Computed values

r²SCAN gives In on the Ca site in Pd5CaSe in P4/mmm (substitution level 1/4) a N(E) within ~0.4 eV of E_F of 0.366 states/eV per atom.
r2SCAN+D3(BJ)-ATM predicts that TiMo7N8 in P3m1 has a N(E) within ~0.4 eV of E_F of 0.438 states/eV per atom.
optB88-vdW gives a neutral As-on-Ti antisite in Cu4TiP2As2 in P4/mmm (36-atom cell) a N(E) within ~0.4 eV of E_F of 0.510 states/eV per atom.
r²SCAN gives La on the Ti site in 1T-titanium diselenide (substitution level 1/9) a N(E) within ~0.4 eV of E_F of 0.242 states/eV per atom.
PBE predicts that Ni4GeSi3 in Pm has a N(E) within ~0.4 eV of E_F of 0.305 states/eV per atom.
r²SCAN gives Li on the Ni site in nickel monoaluminide in R-3m (substitution level 1/16) a N(E) within ~0.4 eV of E_F of 0.454 states/eV per atom.
revPBE predicts that Ga on the Pd site in Li2CdPd in Fm-3m (substitution level 1/8) has a N(E) within ~0.4 eV of E_F of 0.313 states/eV per atom.
PBE predicts that Ba3TaTi2O9 in P-3m1 has a N(E) within ~0.4 eV of E_F of 0.211 states/eV per atom.
PBEsol predicts that Zr on the Hf site in HfTiSi2 in Pmn2_1 (12.5% Zr substitution) has a N(E) within ~0.4 eV of E_F of 0.348 states/eV per atom.
PBEsol predicts that Nb on the Ta site (6-fold site) in TaMoN2 in P-6 (16.7% Nb substitution) has a N(E) within ~0.4 eV of E_F of 0.494 states/eV per atom.
PBEsol gives Ru2CoPtSi8 in P2/m a N(E) within ~0.4 eV of E_F of 0.403 states/eV per atom.
PBE predicts that In on the Ge site (next to 4 Ge) in SiGe5C2 in P-42m (substitution level 1/20) has a N(E) within ~0.4 eV of E_F of 0.208 states/eV per atom.
LDA predicts that GeSi5C5Sn in P3m1 has a N(E) within ~0.4 eV of E_F of 0.120 states/eV per atom.
AM05 gives a neutral Sn monovacancy (8-fold site) in Ni7Sn4 in P-6m2 (calculated in a cell of 33 atoms) a N(E) within ~0.4 eV of E_F of 0.659 states/eV per atom.
PBEsol gives Zr on the Y site in YGe3 in C2/c (substitution level 1/8) a N(E) within ~0.4 eV of E_F of 0.313 states/eV per atom.
PBEsol gives Ga6N3P2As in P3m1 a N(E) within ~0.4 eV of E_F of 0.082 states/eV per atom.